{"formula": "wurtzite GaN", "case": "gallium-site iridium, charge 0, spin 1, about Cs symmetry, nucleus: Ir with 4 N at 2.02 to 2.13 Å, part of the defect and with the most spin", "xc": "HSE06 hybrid DFT", "remark": "transition-metal guests' couplings missed their lab check; the orbital term is left out, and may be large; the isotropic part lacks core polarization; in a test radical the isotropic part was over 25% off the all-electron value", "anisotropic ¹⁹³Ir hyperfine constant b (A∥ = a + 2b) [MHz]": -16.5}